Calculated properties

According to r²SCAN, an Ag1 Al3 As2 Se2(114) slab (space group No. 115) (top layer Ag1 Al3 As2 Se2, then Ag1 Al3 As2 Se2) has a change in distance of the outermost As atoms from the slab midplane on relaxation of 0.20 angstrom and a change in distance of the outermost Ag atoms from the slab midplane on relaxation of -0.52 angstrom.
According to r²SCAN, a Fe1 Ni3(10-10) slab (space group No. 194) (top layer 2 Ni, then FeNi) has a change in distance of the outermost Ni atoms from the slab midplane on relaxation of -0.11 angstrom.
According to r²SCAN, the (110) surface of YCrO4F (space group C2/m) (ending in F over O) has a change in distance of the outermost F atoms from the slab midplane on relaxation of 0.37 angstrom.
At the r2SCAN+rVV10 level, a C18H16CdN14O2(01-1) slab (space group No. 2) (top layer H2N, then HN) shows a change in distance of the outermost N atoms from the slab midplane on relaxation of -0.06 angstrom.
According to r²SCAN, an As2 Ca1 Ni2(101) slab (space group No. 139) (top layer As, then Ni) has a change in distance of the outermost As atoms from the slab midplane on relaxation of 0.10 angstrom.
At the r2SCAN+rVV10 level, a Hg1 Rb1 Sb1 Se3(001) slab (space group No. 14) (top layer Hg, then Se) shows a change in distance of the outermost Hg atoms from the slab midplane on relaxation of 0.13 angstrom.
According to r²SCAN, the (100) surface of CsUVO6 (space group P21/c) (ending in Cs over O) has a change in distance of the outermost Cs atoms from the slab midplane on relaxation of -0.42 angstrom.
According to r²SCAN, the (010) surface of Cs2NaCo(CN)6 (space group P21/c) (ending in N over N, C and C) has a change in distance of the outermost N atoms from the slab midplane on relaxation of -0.05 angstrom.
At the r²SCAN level, a Ba2 O7 V2(010) slab (space group No. 2) (top layer O, then VO) shows a change in distance of the outermost O atoms from the slab midplane on relaxation of 0.58 angstrom.
At the r²SCAN level, a Ca3 Cu4 Si4(114) slab (space group No. 71) (top layer Si, then Si and CaCu) shows a change in distance of the outermost Si atoms from the slab midplane on relaxation of -0.15 angstrom.
According to r²SCAN, the (10-1) surface of Ge(SO3)2 (space group P21/c) (ending in O over O and O) has a change in distance of the outermost O atoms from the slab midplane on relaxation of -0.74 angstrom.
According to r²SCAN, a Ba3 O9 Sc4(0001) slab (space group No. 148) (top layer Sc, then 3 O) has a change in distance of the outermost Sc atoms from the slab midplane on relaxation of -0.40 angstrom.
At the r²SCAN level, the (111) surface of Sr2Rh4PtB4 (space group Fmmm) (ending in half a plane of Rh over Sr) shows a change in distance of the outermost Rh atoms from the slab midplane on relaxation of -0.11 angstrom.
According to r²SCAN, a La1 Ni1 P1(10-10) slab (space group No. 194) (top layer Ni (out of NiP), then P (out of NiP) and 2 La) has a change in distance of the outermost Ni atoms from the slab midplane on relaxation of -0.36 angstrom.
At the r²SCAN level, the (100) surface of Li2Ca (space group Fd-3m) (ending in half a plane of Li over Ca) shows a change in distance of the outermost Li atoms from the slab midplane on relaxation of -0.21 angstrom.
At the r²SCAN level, the (11-2) surface of BaSF (space group C2/m) (ending in F over BaS) shows a change in distance of the outermost F atoms from the slab midplane on relaxation of -0.04 angstrom.
At the r²SCAN level, an As1 Cd2 Ge2 P3(001) slab (space group No. 5) (top layer half a plane of As, then Cd) shows a change in distance of the outermost As atoms from the slab midplane on relaxation of -0.33 angstrom.
According to r2SCAN+U, the (001) surface plane of serrabrancaite (MnPO4·H2O) (top layer half a plane of Mn, then O) has a change in distance of the outermost Mn atoms from the slab midplane on relaxation of -1.19 angstrom.
At the r²SCAN level, an orthorhombic perovskite YScO3(121) slab (top layer O, then 2 O, O and O) shows a change in distance of the outermost O atoms from the slab midplane on relaxation of -0.14 angstrom.
At the r²SCAN level, a Cu2 In2 O5(100) slab (space group No. 33) (top layer half a plane of O, then Cu, In, half a plane of O, O, 2 O, In, Cu, Cu, In, 2 O, O, 2 O, In, Cu, Cu, In, 2 O and O) shows a change in distance of the outermost O atoms from the slab midplane on relaxation of -0.08 angstrom.
At the r2SCAN+rVV10 level, a S2 Sc2 Te1(011) slab (space group No. 71) (top layer S, then Sc) shows a change in distance of the outermost S atoms from the slab midplane on relaxation of -0.05 angstrom.
At the r²SCAN level, a Ca2 Fe9 O13(001) slab (space group No. 12) (top layer half a plane of O, then Fe) shows a change in distance of the outermost O atoms from the slab midplane on relaxation of -0.23 angstrom.
At the r²SCAN level, a Co1 Ir1 Nb1 Zn1(110) slab (space group No. 216) (top layer Co1 Ir1 Nb1 Zn1, then Co1 Ir1 Nb1 Zn1) shows a change in distance of the outermost Nb atoms from the slab midplane on relaxation of -0.04 angstrom, a change in distance of the outermost Co atoms from the slab midplane on relaxation of -0.11 angstrom, a change in distance of the outermost Ir atoms from the slab midplane on relaxation of -0.10 angstrom and a change in distance of the outermost Zn atoms from the slab midplane on relaxation of 0.16 angstrom.
According to r²SCAN, the (110) surface of Sb3O4Cl (space group P2/c) (ending in Sb over O) has a change in distance of the outermost Sb atoms from the slab midplane on relaxation of -0.35 angstrom.
According to r²SCAN, a B1 AgF(311) slab (top layer half a plane of Ag, then F) has a change in distance of the outermost Ag atoms from the slab midplane on relaxation of -0.70 angstrom.
At the r²SCAN level, a B4 Ga1 Na3 O9(120) slab (space group No. 11) (top layer O, then O, Na and B) shows a change in distance of the outermost O atoms from the slab midplane on relaxation of -0.77 angstrom.
According to r²SCAN, the (010) surface of AgPSe (space group Pnma) (ending in half a plane of AgPSe over AgPSe) has a change in distance of the outermost Ag atoms from the slab midplane on relaxation of -0.91 angstrom, a change in distance of the outermost P atoms from the slab midplane on relaxation of -0.29 angstrom and a change in distance of the outermost Se atoms from the slab midplane on relaxation of -0.25 angstrom.
According to r²SCAN, a Ni2 Sn1 Zr2(100) slab (space group No. 127) (top layer Zr, then Ni) has a change in distance of the outermost Zr atoms from the slab midplane on relaxation of -0.21 angstrom.
At the r²SCAN level, a F4 La1 Rb1(100) slab (space group No. 62) (top layer half a plane of F, then F) shows a change in distance of the outermost F atoms from the slab midplane on relaxation of -0.26 angstrom.
According to r²SCAN, a fcc Cs(110) slab (top layer half a plane of Cs, then Cs) has a change in distance of the outermost Cs atoms from the slab midplane on relaxation of -0.20 angstrom.
According to r²SCAN, the (113) surface of La2RhIn8 (space group P4/mmm) (ending in 2 In over LaIn) has a change in distance of the outermost In atoms from the slab midplane on relaxation of -0.09 angstrom.
At the r²SCAN level, an In1 Ir2 Nb2 Sb1(101) slab (space group No. 122) (top layer half a plane of Ir, then NbSb) shows a change in distance of the outermost Ir atoms from the slab midplane on relaxation of -0.22 angstrom.